Simulation summary

face-centered cubic Pt
functional: LAK
spin moment of Pt: 0.59 μB